Simulation summary

cleavage of the Ti–N bond in TiF3-NHTi(OH)3 by HO2⁻ in aqueous solution, the O-O bond of the attacking HO2⁻ staying whole, TiF3-NHTi(OH)3 modelling oxidized Ti nitride surfaces, 3 further explicit waters, etchant at 1 mol/L, a path on which the metal first binds the new group
functional: ωB97M-V/SMD//B3LYP-D4
remark: this method missed its lab check; includes the metal's uptake of water; the metal may hold too few waters; forms with a further bridge, which can be much lower, were left out
Gibbs energy of the reactant complex relative to the separated reactants (25 °C): -139.8 kJ/mol
Gibbs energy of the first transition state relative to the separated reactants (Ti-O forms, 25 °C): -106.0 kJ/mol
Gibbs energy of the first intermediate relative to the separated reactants (with the bond whole and a new group other than water on the metal, 25 °C): -123.4 kJ/mol
Gibbs energy of the second transition state relative to the separated reactants (H transfer, 25 °C): -110.1 kJ/mol
Gibbs energy of the second intermediate relative to the separated reactants (with the bond whole and a new group other than water on the metal, 25 °C): -140.8 kJ/mol
Gibbs energy of the third transition state relative to the separated reactants (2 H transfers, 25 °C): -139.9 kJ/mol

gaseous RhF4I2
functional: ωB97X-D3(BJ)
remark: a species has a lower, rearranged form
dipole moment: 0.02 D

initially bare α-Al2O3(0001), after replacing 10.2 O per nm² by S, reaction O(surface) + 1/2 S2(g) → S(surface) + 1/2 O2(g), 1.37 nm² cell
functional: RPBE//r2SCAN+rVV10
remark: not checked against measurements; a rebuilt layer, which a real surface needn't reach
mean reaction energy (from zero up to this coverage): 2.13 eV

adsorbate-free Pt(111), O atom (bonded to 3 Pt of the surface) of the adsorbed product of the step OMe* → O* + CH3* (earlier: OMe is adsorbed alone), coverage 0.94 per nm²
functional: r2SCAN+rVV10
remark: the program warned about the relaxation's electronic state; the product may have lower forms
shortest bond length O-Pt (to the surface): 2.00 Å
longest bond length O-Pt (to the surface): 2.07 Å
height above the adsorbate-free surface's top heavy atom: 1.1 Å

splitting of surface-bound CH3OH into surface-bound CH2OH and one hydrogen adatom on rhodium (211) precovered with methylcyclopentadienyl at an areal density of 1.7 nm⁻², 1.78 nm² cell
functional: harmonic transition-state theory on optB88-vdW//rev-vdW-DF2
remark: the same calculation in rev-vdW-DF2 missed its lab check on clean surfaces' barriers; the layer has a lower arrangement that the search missed; any barrier to entering the layer is left out
log10 of the reaction probability per collision from the gas (300 °C, if the layer doesn't block it): -1.7

reaction Al(CH3CH(CH2)CH3)2Cl* → Al(CH3CH(CH2)CH3)2* + Cl* on Al/Cu-terminated θ-CuAl2(101)
functional: harmonic transition-state theory on optB88-vdW//rev-vdW-DF2
remark: the same calculation in rev-vdW-DF2 missed its lab check on barriers
log10 of the forward rate constant in s⁻¹ (200 °C): 12.4
log10 of the forward rate constant in s⁻¹ (300 °C): 12.5
log10 of the forward rate constant in s⁻¹ (400 °C): 12.5
log10 of the backward rate constant in s⁻¹ (300 °C, per site at unit coverages): 12.3
log10 of the reaction probability per collision from the gas (300 °C): 0.0

the gas-phase protolysis Hf(NH2)2F2 + NH3 → Hf(NH2)3F + HF
functional: PBE0-D3(BJ)//ωB97X-D3(BJ)
remark: the same calculation in ωB97M-V missed its lab check on transition metals' reaction enthalpies
reaction enthalpy at 298 K: 112.0 kJ/mol

gaseous NiH(Me-amd), Me-amd: N,N'-dimethylacetamidinate
functional: PBE0-D3(BJ)//ωB97X-D3(BJ)
remark: the singlet is spin-contaminated, so the true gap may be twice this
energy of the singlet relative to the triplet: 24.6 kJ/mol